Q: What does r2SCAN give for GdInF₆ [Fm3̄m, cubic]?
A: The opposite-spin valence band edge below the VBM is 0.63 eV and the energy of the other spin channel's band edge above the conduction band minimum is 0.12 eV.

Task: estimate the r2SCAN result for YMgCuAg [F4̄3m, cubic].
Answer: yttrium 4d density of states at the Fermi energy per eV per yttrium atom 1.47, copper 3d density of states at the Fermi energy per eV per copper atom 0.11 and silver 4d density of states at the Fermi energy per eV per silver atom 0.060